Mg1 Sr5 [No. 187] | DFT-HSE06 | volume 52.2 A^3/atom
ordered ZnSe0.5Te0.5 [No. 160] | Stillinger-Weber (force field) | volume 25.6 A^3/atom
Ca1 Co2 P2 [No. 139] | PET-OMat-S (machine-learned potential) | volume 14.2 A^3/atom
Cl5 Cs4 Tl1 [No. 79], uniaxial strain ∥ [100]: -2.4% | r2SCAN+SOC | volume 40.6 A^3/atom
B4 Mn1 W1 [No. 71] | DFT-PBEsol | volume 8.3 A^3/atom
MoTaC2 [P63/mmc] | rev-vdW-DF2 | volume 11.0 A^3/atom
La2SrSnO6 [R-3] | PET-OMAD-S (machine-learned potential) | volume 16.1 A^3/atom
Cs1 Cu1 S1 [No. 63] | DFT-r2SCAN | volume 33.8 A^3/atom
Ba1 Ge3 Pd1 [No. 107], at 1 GPa | SCAN | volume 21.2 A^3/atom
BaSrCa2Bi2O [I4mm] | vdW-DF3-opt2 | volume 29.6 A^3/atom
Pd1 W3 [No. 223] | DFT-r2SCAN | volume 15.6 A^3/atom
WC-type ZrSe | GFN1-xTB (tight binding) | volume 22.2 A^3/atom